Simulation summary

GdHgAsO (space group #129) / DFT (PBEsol) / net magnetization: 1.8 μ_B/atom
TaZrCo4Mo2 (space group #115) / r²SCAN-L / average DOS within approximately ±0.2 eV of the Fermi level: 0.999 states/eV per atom
Mg3HfTi2Ag6 (space group #65), uniaxial strain ∥ [100]: -2% / DFT (r2SCAN) / average DOS within approximately ±0.4 eV of the Fermi level: 0.559 states/eV per atom / degree of spin polarisation around E_F: 19.34 % / maximum spin magnetic moment on a single atom: 1.170 Bohr magnetons / strain energy E_s: 1.158 meV atom⁻¹ / longitudinal stress in uniaxial tension (+) or compression (−): -1.114 GPa
C4H10Se (space group #1) / DFT-LDA / electron band mass: 0.94 m_0
Zr3CP (space group #63) / r²SCAN+SOC / heat of formation: -1.2 eV atom⁻¹
Cu2ZnPbS2Se2 (space group #42) / DFT (r2SCAN) / mass density: 5.803 g/cm3 / mean nearest-neighbor separation: 2.373 Å / a-axis length: 7.969 Å / cell length b: 7.991 Å / c: 11.18 Å / average of the 4 shortest interatomic distances from the Pb site: 2.669 Å
SiH4 (space group C2/c), at 4 GPa / r²SCAN0 / calculated smallest direct gap: 7.883 eV
Mg2AlSi2 (space group #71), uniaxial strain ∥ [010]: +0.8% / N12-SX / calculated E_gap: 0.0 eV
AgH4C2N3Te2 (space group P21/c) / r²SCAN+D3(BJ) / calculated smallest direct gap: 2.711 eV
Ag3BiSe4 (space group #215) / DFT (PBEsol) / heat of formation: 0.0 eV atom⁻¹
Cd7S5SeTe (space group #160) / DFT (PBEsol) / average DOS within approximately ±0.4 eV of the Fermi level: 0.136 states/eV per atom
Sc3AlGaN5 (space group #44) / DFT (PBEsol) / bulk modulus B: 217 GPa